Calculated properties

According to AM05, tetragonal CuAlSnSe4 (space group I-4, #82) has a softest optical mode frequency at q = 0 (negative if unstable) of 60.15 cm⁻¹.
At the HSE level, Pd2CuSn (space group I4/mmm) (-4.5% biaxial strain in the (010) plane) shows a softest optical mode frequency at q = 0 (negative if unstable) of 100.7 cm⁻¹.
According to r²SCAN, tetragonal FrPb2F5 (space group I4/mmm, #139) has a softest optical mode frequency at q = 0 (negative if unstable) of 50.86 cm⁻¹, an average electronic part of the relative permittivity of 3.170, a static refractive index n(0) averaged over directions of 1.780 and an optical birefringence (extraordinary minus ordinary) of -0.088.
According to r²SCAN, BaSrZnTeO6 (space group Cm) has a softest optical mode frequency at q = 0 (negative if unstable) of 17.69 cm⁻¹, an average electronic part of the relative permittivity of 4.098 and a static refractive index n(0) averaged over directions of 2.024.